First-principles data

| compound | symmetry | system | method | remark | result |
|---|---|---|---|---|---|
| SnPt3S2Se6 | P3m1 | neutral S vacancy (next to 3 Sn), 36-atom cell, from the pure elements | PBE+D3(BJ) | doubtful: it relaxed to a cell whose proportions differ from the given one's by over 8% | E_form 1.59 eV |
| WIrO4 | I4_1md | - | r2SCAN | - | cell length a 6.496 Å; c-axis length 6.295 Å |
| ordered TiSi0.5Ge0.5 | C2/m | - | PET-OMAD-S (machine-learned potential) | - | wavenumber of the lowest-lying optical phonon at the Brillouin zone centre (negative if imaginary) 76.17 cm-1 |
| SnGeSi | P3m1 | (11-20) face, H-terminated 8.3 Å slab | PBEsol | - | electron affinity χ 3.55 eV |